Q: What does r2SCAN give for Ag3SO4 (Fm-3m)?
A: The total magnetic moment per atom is 0.0 μB/atom.

Q: What does r2SCAN give for tetragonal Hg2ZnBeS4 (I-4, no. 82)?
A: The total magnetic moment per atom is 0.0 μB/atom.

Task: estimate the r2SCAN result for BaNiO3 (R-3m).
Answer: total magnetic moment per atom 0.0 μB/atom

Task: estimate the r2SCAN result for YGaS2 (R-3m).
Answer: total magnetic moment per atom 0.0 μB/atom

Q: What does HSE06 give for monoclinic SrGa4O7 (C2/c, no. 15)?
A: The total magnetic moment per atom is 0.0 μB/atom.

Q: What does r2SCAN give for rhombohedral Lu7ScHf6N14 (R-3, no. 148)?
A: The total magnetic moment per atom is 0.0 μB/atom.

Task: estimate the r2SCAN result for cubic Pr4MgNi (F-43m, no. 216) (remark: 4f moments left out).
Answer: total magnetic moment per atom 0.0 μB/atom

Q: What does r2SCAN+rVV10 give for orthorhombic MgAl4As4Te (Cmc21, no. 36)?
A: The total magnetic moment per atom is 0.0 μB/atom.

Q: What does r2SCAN give for orthorhombic Nd3InSe6 (P21212, no. 18) (remark: 4f moments left out)?
A: The total magnetic moment per atom is 0.0 μB/atom.

Q: What does r2SCAN give for Ba2La7As3Se6 (I4/mmm)?
A: The total magnetic moment per atom is 0.0 μB/atom.

Task: estimate the r2SCANh result for Ra3Si2Te2 (P2/c).
Answer: total magnetic moment per atom 0.0 μB/atom

Q: What does r2SCAN give for hexagonal Hf2W3C5 (P63/mmc, no. 194)?
A: The total magnetic moment per atom is 0.0 μB/atom.

Q: What does r2SCAN give for pyrochlore Ca2Nb2O7?
A: The total magnetic moment per atom is 0.0 μB/atom.

Task: estimate the r2SCAN+rVV10 result for trigonal Al14As3P11 (P3, no. 143).
Answer: total magnetic moment per atom 0.0 μB/atom

Q: What does r2SCAN give for trigonal Sr2BiFeSb2O12 (P312, no. 149)?
A: The total magnetic moment per atom is 0.0 μB/atom.

Task: estimate the r2SCAN result for monoclinic Pb12O17 (P2/m, no. 10).
Answer: total magnetic moment per atom 0.0 μB/atom

Q: What does PBEsol give for orthorhombic Ni3As2 (Pnma, no. 62)?
A: The total magnetic moment per atom is 0.0 μB/atom.

Q: What does r2SCAN+rVV10 give for AgVMoS4 (Cmcm)?
A: The total magnetic moment per atom is 0.0 μB/atom.

Task: estimate the r2SCAN result for trigonal CsSc3Th2Se6 (P-3m1, no. 164).
Answer: total magnetic moment per atom 0.0 μB/atom

Q: What does r2SCAN give for orthorhombic Ba4Hf2C2O7 (Pmma, no. 51)?
A: The total magnetic moment per atom is 0.0 μB/atom.

Q: What does r2SCAN give for orthorhombic SnO2 (Pnma, no. 62)?
A: The total magnetic moment per atom is 0.0 μB/atom.

Q: What does r2SCAN give for tetragonal Li2ScInO4 (I-4m2, no. 119)?
A: The total magnetic moment per atom is 0.0 μB/atom.

Q: What does r2SCAN+rVV10 give for monoclinic CaTe3 (C2/m, no. 12)?
A: The total magnetic moment per atom is 0.0 μB/atom.

Task: estimate the r2SCAN result for tetragonal KGaTe2 (I4/mcm, no. 140).
Answer: total magnetic moment per atom 0.0 μB/atom

Task: estimate the r2SCAN result for tetragonal NbZnAl2 (P4/mmm, no. 123).
Answer: total magnetic moment per atom 0.0 μB/atom

Q: What does r2SCAN+rVV10 give for tetragonal BaYSn2Se (P4/nmm, no. 129)?
A: The total magnetic moment per atom is 0.0 μB/atom.

Task: estimate the r2SCAN result for orthorhombic ordered WSe0.5S1.5 (Pnma, no. 62).
Answer: total magnetic moment per atom 0.0 μB/atom

Task: estimate the r2SCAN result for Cs2CdSnO4 (I-4).
Answer: total magnetic moment per atom 0.0 μB/atom

Task: estimate the PBEsol result for cubic Sr2Nb2O7 (Fd-3m, no. 227).
Answer: total magnetic moment per atom 0.0 μB/atom

Task: estimate the r2SCAN+rVV10 result for orthorhombic CdSe2 (Pnnm, no. 58).
Answer: total magnetic moment per atom 0.0 μB/atom

Q: What does r2SCANh give for Sr3WO6 (R-3)?
A: The total magnetic moment per atom is 0.0 μB/atom.

Task: estimate the r2SCAN result for orthorhombic GdScS3 (Pnma, no. 62).
Answer: total magnetic moment per atom 0.0 μB/atom